rev-vdW-DF2 gives Ru(Me-amd)2(CO)2 adsorbed on Ru(10-15) precovered with 17.7 Si per nm² (1.69 nm² cell, Me-amd: N,N'-dimethylacetamidinate) (remark: the layer is metastable) an intra-adsorbate C–O bond length of 1.16 Å.
rev-vdW-DF2 predicts that Al(dmap)Cl2 adsorbed on Al/Cu-terminated θ-CuAl2(101) (dmap: 1-dimethylamino-2-propoxide) has an intra-adsorbate C–O bond length of 1.45 Å, an intra-adsorbate Al–N bond length of 2.09 Å, an intra-adsorbate C–N bond length of 1.49 Å and a longest Al-Cl bond length in the adsorbate of 2.67 Å.
rev-vdW-DF2 gives Zr(CH3O)(MeCp)2 adsorbed on Si-terminated ZrSi2(021) (axes c < a < b) an intra-adsorbate C–O bond length of 1.43 Å.